Computed values

| Compound | System | Theory | Remark | Quadrupole coupling C_Q of ¹¹⁵In [MHz] |
|---|---|---|---|---|
| a-InGaZnO$_{4}$ at a low density of 4.75 g/cm³ | In atom (bonded to 6 O; 3.87 Å from the defect) at interstitial H (charge -1; as H on metal; nearest metals Ga at 1.7 Å, Zn at 1.7 Å, Zn at 3.4 Å, In at 3.6 Å and Zn at 3.6 Å) | HSE06 on r2SCAN geometries | such values missed their lab check, which had only other elements; a learned potential made the glass; usually not the lowest form at this charge | -206 |